Crystal  Space group  Functional  N(EF) [per eV per atom]
hexagonal Zr2V3Pt  P63/mmc, no. 194  r2SCAN  0.71
monoclinic Ca3Mg3Zn  P21/m, no. 11  r2SCAN  0.56